Calculated properties

According to rev-vdW-DF2 with HSE06 band edges, silver substituting for molybdenum in 2H-molybdenum(IV) telluride (P6₃/mmc) (using elemental reference phases for the atomic chemical potentials) (remark: not checked against measurements) has a defect formation energy at mid-gap of 3.56 eV and a most stable charge state with the Fermi level at midgap of 0.00 e.

At the rev-vdW-DF2 level, the reaction 19 TaN(s) + Ta(N(CH3)2)5(g) → 4 Ta5N6(s) + 5/2 C(s) + 15/2 CH4(g) (remark: this method missed its lab check, putting depositions too far uphill) shows a ZPE-uncorrected reaction energy (electronic energies only) of -7.88 eV, a reaction free energy at 200 °C with each gas at 1 bar of -13.00 eV, a reaction free energy at 300 °C with each gas at 1 bar of -13.90 eV and a reaction free energy at 400 °C with each gas at 1 bar of -14.78 eV.

At the r2SCAN+rVV10 level, a C atom (in CH2; bonded to 2 H, and to 2 Si of the surface) of reacted CH2 (inserted into a surface Si-Si bond) on OH/H-terminated Si(100)-(2×1) (one of each per dimer, all OH on the same side of the dimer row) (coverage = 0.85/nm2) (remark: the surface is metastable, as it has a lower form; other products may be lower) shows a length of the C–H bond of 1.10 Å, a smallest r(C–Si) to a substrate atom of 1.88 Å, a longest C–Si bond length to the surface of 1.89 Å and a Δz above the uppermost heavy atom of the adsorbate-free surface of -0.5 Å.

At the r2SCAN+rVV10 with HSE06 band edges level, sulfur substituting for selenium in rock-salt lead monoselenide (Fm3̄m) (remark: this method missed its lab check) shows a sole stable charge state of 0.00 e.

According to r2SCAN-D4/SMD//B3LYP-D4, H₃O⁺-mediated Si–C bond hydrolysis in Si(OH)₃–CH₃ (low-k SiCOH cluster model) in aqueous solution (6 added explicit waters, c(etchant) = 1 mol/L, direct no-adduct path instead of the lowest path located) (remark: this method missed its lab check; probably too high, as the hydronium must stay beside the bond) has a Gibbs free energy barrier at 25 °C (largest rise from the reactants or any preceding minimum) of 163.3 kJ mol⁻¹.

According to HSE06, arsenic at an interstitial site in zircon-type ZrSiO₄ (using elemental reference phases for the atomic chemical potentials) (remark: a lower state may be missing; not checked against measurements) has an energy of formation for net charge +1 with the electron chemical potential at the VBM of 4.42 eV, an energy of formation for net charge -1 with the electron chemical potential at the VBM of 12.45 eV and an energy of formation for net charge -3 with the electron chemical potential at the VBM of 22.67 eV.

At the rev-vdW-DF2 level, the band of the bend of CH bonded to two C and Mo (the lower in wavenumber of 2 such; one mode per cell) at the reacting site after the step RuCp2 → Ru(C5H5)* + C5H5* on bare Mo(110) (1.1 nm² cell) (remark: not checked against measurements; the product may have lower forms) shows an IIR per cell (E ⊥ surface) of 2.0 km/mol.

At the r2SCAN+rVV10 level, the TiC/Zn₀.₆₇Mg₀.₃₃O/TiC stack in short circuit ((0001)-oriented wurtzite film, Ti-terminated (111) electrodes) (single-domain film 8 cation planes thick, less abundant cation ordered in zigzag chains, TiC in the rock-salt structure strained to match the film) (remark: not checked against measurements) shows a bulk value of the average out-of-plane cation–anion polar shift of 0.61 Å.

At the r2SCAN ΔSCF level, the phosphorus–vacancy complex (P_{N}–V_{Ga}) in GaN (gallium mononitride) (charge -3, atom: Ga with 3 N at 1.97 to 1.98 Å and 1 P at 2.23 Å, 2.2 Å from the defect) (remark: such values missed their lab check, which had only other elements) shows a Ga 2p core-level binding energy shift from the defect-free crystal of -1.46 eV, an initial-state contribution to the Ga 2p core-level shift relative to the perfect crystal of -1.20 eV and a core-hole screening component of the gallium 2p XPS chemical shift vs. the defect-free crystal of -0.26 eV.

At the r2SCAN level, an In atom (bonded to 6 O; 3.74 Å from the defect) at an O vacancy holding one H (charge -1; as H on metal; the missing O was bonded to 4 In; nearest metals In at 2.2 Å, In at 2.3 Å, In at 2.5 Å, In at 2.6 Å and Ga at 3.5 Å) in a-InGaZnO (In:Ga:Zn = 3:1:1) (remark: such values missed their lab check, which had only other elements; a learned potential made the glass; it may ionize in a larger cell; metals trap two of the electrons, and in HSE06 such forms are almost never as stable as charge +1) shows a C_Q(¹¹⁵In) of 167 MHz and an asymmetry ηQ of the quadrupole coupling tensor of 0.89.

At the collision-limit rate theory on CCSD(T)//ωB97X-D3(BJ) level, the ligand redistribution TiH₂I₂(g) + SiH₄(g) → TiH₃I(g) + SiH₃I(g) (remark: not checked against measurements; no saddle was found, and the real rate may be far lower; the pair may lose H2 instead) shows an upper bound on log10(k∞/cm³ molecule⁻¹ s⁻¹) at 100 °C of -27.9, an upper bound on log10(k∞/cm³ molecule⁻¹ s⁻¹) at 200 °C of -23.8, an upper bound on log10(k∞/cm³ molecule⁻¹ s⁻¹) at 300 °C of -21.1 and an upper bound on log10(k∞/cm³ molecule⁻¹ s⁻¹) at 400 °C of -19.2.

At the ωB97M-V/SMD//B3LYP-D4 level, Si–N bond cleavage in Si(OH)₂F-NHSiH₃ (a silicon nitride cluster model) by OH⁻ with N(CH₃)₄⁺ in aqueous solution (associative mechanism, 3 additional explicit waters, preformed etchant complex at 1 mol/L) (remark: this method missed its lab check) shows a Gibbs energy change ΔG for forming the prereaction complex from the separated reactants at 25 °C of -36.5 kJ mol⁻¹, a Gibbs free energy of the first transition state (Si-O bond formation and 2 H transfers) relative to the separated reactants at 25 °C of 24.2 kJ mol⁻¹, a Gibbs free energy at 25 °C of adduct intermediate Int1 referenced to the infinitely separated reactants of -28.3 kJ mol⁻¹, a ΔG(separated reactants → TS2) at 25 °C (H transfer) of 11.0 kJ mol⁻¹, a ΔG(separated reactants → adduct Int2) at 25 °C of 3.7 kJ mol⁻¹ and a relative Gibbs energy of intermediate 3 (adduct, 25 °C, separated reactants = 0) of -8.4 kJ mol⁻¹.

According to r2SCAN ΔSCF, a metal with a share of the trapped electrons at an O vacancy holding one H (charge -1; with two electrons trapped on metals) in a-InGaZnO (In:Ga:Zn = 2:3:1) (remark: not checked against measurements; a learned potential made the glass; some sites may ionize in a larger cell; some sites aren't minima in HSE06; some sites include a lasting rearrangement of the glass; most sites are probably less stable than at charge +1) has a 1σ scatter in ΔEB(Ga 2p) over 24 sites where the atom is Ga of 0.28 eV and a 1σ scatter in ΔEB(In 3d) over 26 sites where the atom is In of 0.26 eV.

According to PBE0-D3(BJ)/SMD//B3LYP-D4, the aqueous cleavage of the Ge-Si bond of GeH(OH)2-SiH3 (a cluster model of SiGe) by NH2O⁻ (3 further explicit waters, etchant at 1 mol/L, associative path) (remark: this method missed its lab check) has a relative free energy of the product complex (PC) at 25 °C, with the sum of the isolated reactants set to zero of -6.6 kJ mol⁻¹.

According to r2SCAN+rVV10, a shorted FeCAP made of (001)-oriented Pca21 Hf₀.₅Zr₀.₅O₂ and (111)-oriented, nitrogen-terminated TiN electrodes (8 cation planes thick, ordered alloy, rock-salt TiN strained to fit the film, abrupt single-domain model, polarization counted from cubic fluorite, with 1/2 O added and 1/2 H added for each outermost cation at its top interface, polarized toward the top interface) (remark: not checked against measurements; an electrode reconstructed) has an electric field across the film thickness (negative when opposing the polarisation) of 1.4 MV/cm.

At the r2SCAN ΔSCF on r2SCAN+rVV10 geometries level, an N atom (in C4H13N2OSi; bonded to 2 C and Si; one of 2 alike) of the adsorbed product of the step O-SiH(NMe2)2* + H2O2 → O-Si(NMe2)2(OH)* + H2O (earlier: SiH(NMe2)3 binds at O-H and loses NMe2 as HNMe2) on α-cristobalite SiO2(101) with 4.9 single silanols per nm² (coverage 0.61 per nm²) (remark: its lab check passed, but had no case like this; the product may have lower forms) shows a N 1s core ionization energy (relative to the vacuum level of the surface with no adsorbate, calibrated using one experimental peak) of 404.28 eV.

At the HISS level, the lithium–vacancy complex (Li_{Ga}–V_{O}) in monoclinic gallium sesquioxide (Ga site: 4-fold O coordination, mean distance 1.84 Å, O site: 3-fold Ga coordination, mean distance 1.91 Å, net moment 2 μB (q = +2) and 1 μB (q = +1)) (remark: such values missed their lab check) shows a free-to-bound emission linewidth at 0 K (electron capture in charge state +2) of 0.62 eV.

At the r2SCAN level, an O atom (neighbours Ga at 1.96 Å (which has 5 O), Ga at 1.98 Å (5 O), In at 2.23 Å (5 O), In at 2.29 Å (5 O); 3.21 Å from the defect) at interstitial H (charge -1; as H on metal; nearest metals Ga at 1.8 Å, In at 2.1 Å, In at 2.4 Å, In at 3.3 Å and Ga at 3.5 Å) in amorphous indium gallium oxide with an atomic In:Ga ratio of 1:2 (remark: such values missed their lab check; a learned potential made the glass; usually not the lowest form at this charge; includes a lasting rearrangement of the glass) shows an oxygen-17 quadrupolar coupling C_Q of -2.04 MHz and an asymmetry ηQ of the quadrupole coupling tensor of 0.28.

According to optB88-vdW//rev-vdW-DF2, Al(CH₃)₂ on Al-terminated RuAl(100) with 13.0 F atoms per nm² preadsorbed (surface cell area 1.07 nm²) (remark: the same calculation in rev-vdW-DF2 missed its lab check on clean surfaces; the surface itself rearranges; it binds differently on the clean surface) has a change in E_ads with respect to the pristine surface (positive = less strongly bound) of -2.02 eV.

At the harmonic transition-state theory on rev-vdW-DF2 level, SiH₃Cl* → SiH₂Cl* + H* on the Si-terminated NiSi₂(111) surface with 5.2 CH₂CHCH₂/nm² preadsorbed (surface cell area 1.15 nm²) (remark: this method missed its lab check on clean surfaces' barriers; the surface itself rearranges; the layer has a lower arrangement that the search missed; the layer rearranges into a higher form than its reference, and a lower one may exist; the search may have missed a lower arrangement of the layer) shows a lg(k_fwd/s⁻¹) at 200 °C of -3.0, a lg(k_fwd/s⁻¹) at 300 °C of -0.5, a lg(k_fwd/s⁻¹) at 400 °C of 1.2 and a 300 °C reverse rate constant per site at unit coverages, log10(k/s⁻¹) of -4.3.

According to r2SCAN+rVV10, an O atom (bonded to C, and to Hf of the surface; O-C 1.29 Å, O-surface Hf 2.13 Å) of intact adsorbed CoCp(CO)2 on clean m-HfO₂(1̄11) (coverage = 0.76/nm2) has a Δz above the uppermost heavy atom of the adsorbate-free surface of 1.2 Å.

At the r2SCAN level, cubic RuSi (ruthenium monosilicide) (Pm3̄m) ((110)[001] shear loading, all other σij = 0) (remark: past the first instability in r2SCAN) shows an elastic strain energy per atom at a shear strain of 35% of 320.7 meV/atom.

According to rev-vdW-DF2, a single Nb impurity on a subsurface Co site 1.9 Å deep in ferromagnetic Co(0001) has a Nb height above the topmost atoms of the clean surface of -1.89 Å, a shift of Nb from its lattice site of 0.06 Å, a d_min(Nb–Co) of 2.50 Å, a Bader effective charge of Nb of 1.06 e, a Δm of the slab of -5.3 μB and a maximum relaxation distance of any host atom of 0.14 Å.

According to DD-RSH-CAM, gold at an interstitial site in hexagonal germanium(IV) oxide has a d_min(Au–O), q = +4 of 1.91 Å, a d_min(Au–O), q = +3 of 1.90 Å, a d_min(Au–O), q = +2 of 2.02 Å, a d_min(Au–O), q = +1 of 2.05 Å and a d_min(Au–Ge), q = -1 of 2.29 Å.

According to HSE06, palladium substituting for indium in monoclinic ordered In₀.₁₂₅Al₀.₈₇₅N (Cm) (atomically ordered alloy) (remark: a charge may not be stable) has a maximum stable charge state of 2 e and a minimum stable charge state of -3 e.

At the r2SCAN+rVV10 level, one S atom on free-standing graphene with a six-atom hole (one ring) whose 6 rim atoms each carry one H (remark: not checked against measurements) shows a further energy gain over its best ordinary site (at a site where it displaces an atom of the sheet, at coarser settings) of 0.68 eV.

According to r2SCAN with a full core hole, an O atom (neighbours Zn at 1.98 Å (which has 4 O), Zn at 2.10 Å (4 O), In at 2.20 Å (6 O), In at 2.31 Å (5 O)) in amorphous indium zinc oxide with an atomic In:Zn ratio of 1:1 (defect-free, melt-quenched sample 5, broadened by 1 eV, energy scale aligned to the experimental peak of ZnO) (remark: not checked against measurements; a learned potential made the glass) has an O K-edge XAS peak cross-section (1st of 3 peaks) of 1.15 Mb, an O K-edge XANES peak height (absolute cross section, 2nd of 3 peaks) of 0.71 Mb and an O K-edge absorption cross section at the 3rd of 3 peaks of 0.35 Mb.

According to PBEsol ΔSCF on r2SCAN+rVV10 geometries, a surface Ru atom (bonded to 3 H and 9 Ru, and to Al of the adsorbate; level with the adsorbate-free surface's top heavy atom) beside intact adsorbed AlH3(NMe3) on (0001) surface of ruthenium with every fcc hollow occupied by one hydrogen atom (coverage = 0.99/nm2) (remark: its lab check passed, but had no case like this) has a Ru 3d5/2 BE (vs. EF, one-point calibration to experiment) of 279.57 eV and a XPS chemical shift of Ru 3d5/2 from the substrate component of -0.42 eV.

According to r2SCAN, Sn transport along the coincidence interface of Cu(111) with TaN(0001) of WC type, N-terminated (domain-matched at 4:3 surface unit cells, 30° twist, TaN carrying strains of -0.6% and -0.6%) (remark: this method missed its lab check; an idealized interface) has a segregation energy from the energetically most favorable site in bulk copper (negative if exothermic) of 0.07 eV.

At the binary-encounter-Bethe (BEB) theory on G0W0 levels//ωB97X-D3(BJ) level, gaseous GeMe3(OSiMe3) (name: trimethyl(trimethylsiloxy)germane) (remark: not checked against measurements) shows a rate coefficient for ionization by electron impact (Maxwell–Boltzmann distribution, k_BT_e = 2 eV) of 5.3e-16 m³/s, a rate coefficient for ionization by electron impact (Maxwell–Boltzmann distribution, k_BT_e = 3 eV) of 4.9e-15 m³/s, a rate coefficient for ionization by electron impact (Maxwell–Boltzmann distribution, k_BT_e = 5 eV) of 3.5e-14 m³/s and a rate coefficient for ionization by electron impact (Maxwell–Boltzmann distribution, k_BT_e = 10 eV) of 1.9e-13 m³/s.

According to r2SCAN, the arsenic–vacancy pair (E center) (As_{Ge}–V_{Ge}) in Ge (germanium) (lowest formation energy configuration for each q) (remark: the spin is unsure) has a transition level ε(0/-1) measured from the VBM of 0.05 eV, a pressure coefficient of ε(0/-1) − EV of 0 meV/GPa and a pressure coefficient of EC − ε(0/-1) of 46 meV/GPa.

At the harmonic transition-state theory on optB88-vdW//rev-vdW-DF2 level, the reaction Ni(Cp)* → Ni* + (Cp)* on Ni/Si-terminated NiSi(111) precovered with 10.4 O per nm² (surface cell area 1.16 nm²) (remark: the same calculation in rev-vdW-DF2 missed its lab check on clean surfaces' barriers; the surface itself rearranges; the layer rearranges into a lower form than its reference; an adsorbed state may be short-lived; the layer has a lower arrangement that the search missed; the saddle has no imaginary mode on a rigid slab; counts from the reactant's rearranged layer; the top may be too high, as its layer is in a higher form than the reactant's; the search may have missed a lower arrangement of the layer; may include a further rebuilding of the surface) shows a lg(k_fwd/s⁻¹) at 200 °C of 12.4, a lg(k_fwd/s⁻¹) at 300 °C of 12.4 and a lg(k_fwd/s⁻¹) at 400 °C of 12.4.